bixbyite indium(III) oxide | r2SCAN+rVV10 | largest acousto-optic figure of merit for longitudinal sound 3.14 10⁻¹⁵ s³/kg | largest Brillouin figure n⁷p²/ρv 90.0 10⁻⁹ m² s/kg | change of the mean refractive index with pressure -4.56 10⁻³ per GPa | largest stress-optic coefficient 3.71 per TPa
(20-21)-oriented δ-AuSn surface (#194) | r²SCAN | surface energy 0.66 J/m2
monoclinic BaGeAs8O12F6 (#10) | HSE (remark: without LO-TO splitting) | top optical phonon 817 cm-1
(010)-oriented orthorhombic Bi3Rh3O11 surface (#31) | r²SCAN | work function 5.66 eV
orthorhombic HgCdZnS3 (#44), temperature: 300, mass of: S, mass: 24.0 | Boltzmann equation in PET-MAD, on a structure that the potential relaxed and DFT didn't, with S's mass set to 24 | share of the lattice thermal conductivity that is tunnelling between modes at 300 K by the Boltzmann equation in a learned potential, with one element's mass changed 8.81 % | share of the heat-carrying phonons' scattering that is by four-phonon collisions at 300 K by the Boltzmann equation in a learned potential, with one element's mass changed 24.6 % | free path beyond which half of the heat is carried at 300 K by the Boltzmann equation in a learned potential, with one element's mass changed 8.0 nm | lattice thermal conductivity along a at 300 K by the Boltzmann equation in a learned potential, with one element's mass changed 2.08 W/(m K) | lattice thermal conductivity along b at 300 K by the Boltzmann equation in a learned potential, with one element's mass changed 1.95 W/(m K) | lattice thermal conductivity along c at 300 K by the Boltzmann equation in a learned potential, with one element's mass changed 0.61 W/(m K)
orthorhombic Zn2InPSe2 (#44) | r2SCAN+rVV10 | shear modulus 30 GPa | Young's modulus 79 GPa
rhombohedral TlScSe2 (#166) | r2SCAN+rVV10 | energy of formation -1.46 eV/atom
(211)-oriented orthorhombic GaSiPN4 surface (#24) | r²SCAN (remark: may be polar) | surface energy 2.46 J/m2
Sc2HfIr3 (Cmmm) | r²SCAN | volume 17.0 Å³/atom
In2Te (P4/nmm) | r2SCAN+rVV10 | net moment 0.00 μB/atom
orthorhombic NaBiNiO4 (#26) | a learned potential, quasi-harmonic to first order, on a structure that the potential relaxed and DFT didn't | mean linear thermal expansion at 300 K by a learned potential 11.7 10⁻⁶/K | mean linear thermal expansion from 300 to 1000 K by a learned potential 13.3 10⁻⁶/K | mean Grüneisen parameter at 300 K by a learned potential 1.41 | thermal pressure coefficient at 300 K by a learned potential 4.03 MPa/K | thermal expansion along a at 300 K by a learned potential 10.1 10⁻⁶/K | thermal expansion along b at 300 K by a learned potential 9.8 10⁻⁶/K
Cu2AuGa8 (P4/mmm), (001) surface | r²SCAN | work function 4.58 eV
orthorhombic K3InP2 (#72) | r2SCAN+rVV10 | bulk modulus 21 GPa
tetragonal Tl2BaSnTe4 (#121) | r2SCAN+rVV10 | computed band gap 0.62 eV
rhombohedral Na3Mg6Al(PO4)6 (#167) | HSE | computed least direct gap 6.96 eV
(211)-oriented tetragonal InSn2Cl5 surface (#140) | r2SCAN+rVV10 | surface energy 0.23 J/m2
rhombohedral Bi2MgTe4 (#166) | HSE06+D3 | net moment 0.00 μB/atom
(111)-oriented cubic NbW3 surface (#225) | r²SCAN | surface energy 3.60 J/m2
tetragonal MgBe4S5 (#82), temperature: 300 | r2SCAN+rVV10 | lattice thermal conductivity along c at 300 K by the Boltzmann equation in r2SCAN 33.89 W/(m K)
(201)-oriented tetragonal WRu surface (#123) | r²SCAN | surface energy 2.99 J/m2
monoclinic Ba3Be4Si4B4O21 (#4) | r²SCAN | density 4.19 g/cm³ | energy above competing phases 13 meV/atom | cohesive energy 6.48 eV/atom
orthorhombic TaV3B6 (#38) | r²SCAN | volume 8.8 Å³/atom
(311)-oriented orthorhombic LiGa2 surface (#65) | r²SCAN | surface energy 0.53 J/m2
hexagonal La4Al3 (#191) | GGA-PBEsol | net moment 0.00 μB/atom
orthorhombic Cs4Mg3Hg3Te8 (#23) | r2SCAN+rVV10 | energy of formation -0.93 eV/atom
tetragonal Hf2TiO6 (#136) | HSE | computed band gap 4.31 eV
trigonal Rb2Na2Sn2Sb2BrCl (#164) | HSE06+D3 | energy of formation -0.99 eV/atom
orthorhombic scandia (#33) | r2SCAN, of the electrons alone, at long wavelengths | birefringence 0.064 | refractive index 2.047; vs measured: Sc2O3 (Ia-3): refractive index = 1.91
ScTiB4 (Pmma) | GGA-PBEsol | energy of formation -1.00 eV/atom
AgIn2 (Cmce), no spin | r²SCAN | energy of formation -0.06 eV/atom
monoclinic silicon dioxide (#15) | PBE0 | energy of formation -2.88 eV/atom; vs measured: SiO2 (cristobalite): formation enthalpy = -909.5 kJ/mol (298 K)
monoclinic Sr2Mg2As3 (#12) | r2SCAN+rVV10 | energy of formation -1.17 eV/atom